We ran rev-vdW-DF2 on adsorbed SiH3N(CH3)2 on Mo(111) (remark: some starts fell apart, so it may be short-lived) and found that its minimum bond length from adsorbed-species nitrogen to surface molybdenum is 2.31 Å, its minimum bond length from adsorbed-species silicon to surface molybdenum is 2.51 Å, its minimum bond length from adsorbed-species hydrogen to surface molybdenum is 1.87 Å, its longest intra-adsorbate C-N bond length is 1.49 Å, its N–Si bond length in the adsorbate is 1.86 Å and its longest intra-adsorbate Si-H bond length is 1.79 Å.